- monoclinic HfO2(-111) hydroxylated to 2.3 bridged and 2.3 terminal OH groups/nm², Hf atom (in C8H18HfO2; bonded to 2 O, and to 3 O of the surface) of the adsorbed product of the step O-H* + O-Hf(OtBu)3* → (O)2Hf(OtBu)2* + tBuOH (earlier: Hf(OtBu)4 binds at O-H and loses OtBu as tBuOH), coverage 0.76 per nm²: HSE06 ΔSCF on r2SCAN+rVV10 geometries (remark: its lab check passed, but had no case like this; its calibration, in a metal, may not carry over; the product may have lower forms; less sure for a transition metal in a compound) Hf 4f7/2 binding energy (referenced to the vacuum level of the adsorbate-free surface, calibrated to one measured line) 21.00 eV